Computed values

- initially bare Al(111), then modified (added Cl: 10.9 per nm²), recoil ejection of AlCl from the surface, kick along the outward normal to the group fragment of 1 Al and 1 Cl as a whole with ligands that it shared with its neighbours, which has 7 Al-Al and 1 Cl-Al bonds to the surface and whose Al lies 5.66 Å below the highest atom, 0.83 nm² cell at 0 K, one trajectory after a recoil of 3.125 eV: r2SCAN molecular dynamics kinetic energy of the fragment of 1 Al and 1 Cl along the normal (at 192.46 fs) 0.28 eV, kinetic energy of the fragment of 1 Al and 1 Cl along the normal (at 254.79 fs) 0.19 eV, kinetic energy of the fragment of 1 Al and 1 Cl along the normal (at 317.13 fs) 0.27 eV, kinetic energy of the fragment of 1 Al and 1 Cl along the normal (at 367.77 fs) 0.31 eV, kinetic energy of the fragment of 1 Al and 1 Cl along the normal (at 418.42 fs) 0.30 eV, kinetic energy of the fragment of 1 Al and 1 Cl along the normal (at 472.96 fs) 0.29 eV